Hf4ZrC2N3 in I4mm was studied in HISS, where its calculated band gap Eg equals 0.00 eV.

intermetallic MgZrZn2(110) surface in Fm-3m (t_film = 16.1 Å) was studied in AM05 (remark: doubtful: it includes the strain energy of another functional's geometry), where its surface formation energy equals 1.55 J/m².

Within HSE12, a neutral Ag-on-Cu antisite (site 2 of 3) in AgCu7 in Cmmm (32-atom cell) is found to have a mean density of states in a window of roughly ±0.4 eV centred on EF of 0.203 states/eV per atom.

Within DFT-HSE06, Ba2SrCaSe3S in Pm is found to have an avg. distance from Se to its 6 NNs of 3.173 angstrom and an avg. distance from S to its 6 NNs of 3.124 angstrom.

The neutral Au self-interstitial in intermetallic Au3Al2 in R-3m (supercell of 35 atoms) was studied in r2SCAN+SOC, where its mean density of states in a window of roughly ±0.4 eV centred on EF equals 0.303 states/eV per atom.

intermetallic CoAu8(100) surface in I4/mmm (t_film = 13.0 Å) was studied in PET-OMat-S (machine-learned potential) (remark: not the ground state), where its surface formation energy equals 0.92 J/m².

Within DFT-r2SCAN, a (11-20) slab of lanthanum zinc chromium oxide La2ZnCrO6 in R-3 (t_film = 8.3 Å) (remark: doubtful: the reference from which the result counts may be unsound) is found to have a surface formation energy of 0.98 J/m².

Cd2ZnSeTe2 in I-4m2 was studied in DFT-PBEsol, where its cell volume per atom equals 30.1 Å³ per atom.